{"formula": "intermetallic Pd7Pt5", "sg": "C2/m, no. 12", "xc": "r2SCAN", "average QTAIM atomic volume of Pd [Å³]": 14.3, "average QTAIM atomic volume of Pt [Å³]": 16.4}
{"formula": "Ba2SeS", "sg": "R3m", "xc": "r2SCAN+rVV10", "avg. Bader charge (Ba) [e]": 1.44, "avg. Bader charge (Se) [e]": -1.42, "avg. Bader charge (S) [e]": -1.46}
{"formula": "DyScSb", "sg": "P4/nmm", "xc": "r2SCAN+rVV10", "site-projected moment m(Sc), neglecting 4f moments [μ_B]": 0.28}
{"formula": "intermetallic Ni3Ga4", "sg": "Ia-3d, no. 230", "xc": "r2SCAN", "ε′(633 nm)": -2.5, "absorptive part ε_2 of the complex permittivity for 633 nm light": 13}